Calculated properties

Task: estimate the DFT-LDA result for an α-PbO2-type TiO2 supercell (8 formula units) containing 2 Lu on the Ti sublattice and 1 oxygen vacancy (lowest arrangement found, stress-free) (remark: the same calculation in r2SCAN+rVV10 missed its lab check; the α-PbO2-type cell is probably only metastable; the α-PbO2-type cell is partly reconstructed; these methods wrongly put other TiO2 phases below rutile; the α-PbO2-type cell's phonons weren't tested).
Answer: energy relative to the rutile phase -95.4 meV per formula unit

Task: estimate the DFT (PBEsol) result for α-PbO2-type TiO2 with 1 Si for Ti in 16 formula units (stress-free) (remark: the same calculation in r2SCAN+rVV10 missed its lab check; these methods wrongly put other TiO2 phases below rutile; the α-PbO2-type cell's phonons weren't tested).
Answer: energy relative to the rutile phase -15.6 meV per formula unit